Computed values

Compound; Symmetry; System; Theory; Remark; Result
a C dangling bond (backed by three Si) near the interface of SiO2 on 4H-SiC(11-20); -; 0.8 Å into the 4H-SiC from interface 1, total charge 0, reaction: C• + H2 → C-H + H; r2SCAN+rVV10; "one path at one site in one model; the same calculation in HSE06 missed its lab check"; "initial-state energy relative to the isolated neutral dangling bond and gas-phase H2 0.11 eV; ETS − E(DB⁰) − E(H2, gas) 0.45 eV; formation energy of the final state from the neutral dangling bond and gas-phase H2 0.07 eV; ΔE_rxn (separated reactants → separated products) 0.21 eV"
gas-phase dissociative electron attachment e⁻ + Ta(NMe2) → Ta⁻ + NMe2; -; -; PBE0-D3(BJ)//ωB97X-D3(BJ); "not checked against measurements; an atom's spin-orbit lowering may be too small"; thermochemical onset at 0 K 3.43 eV
CdTe; F-43m; under uniaxial tension along [100], all other stress components relaxed; DFT-r2SCAN; -; "frequency of the softest non-translational phonon mode in a small supercell under 25% tensile strain (negative values denote imaginary modes) 0.77 THz; frequency of the softest non-translational phonon mode in a small supercell under 30% tensile strain (negative values denote imaginary modes) 0.72 THz"
the gas-phase reaction MoF6 + Si(NH2)(OSiH3)3 → Mo(NH2)F5 + SiF(OSiH3)3; -; "second reactant: a molecular model of an amino group on oxide; surface modeled: silicon oxynitride"; ωB97M-V//ωB97X-D3(BJ); -; "Eckart tunnelling correction κ for the highest-energy TS at 100 °C 1; Eckart tunnelling correction κ for the highest-energy TS at 200 °C 1; Eckart tunnelling correction κ for the highest-energy TS at 300 °C 1; Eckart tunnelling correction κ for the highest-energy TS at 400 °C 1"